Na₄PuS₈Sc₃ (No. 166) by DFT (r2SCAN) => net magnetic moment μ 0.31 μB/atom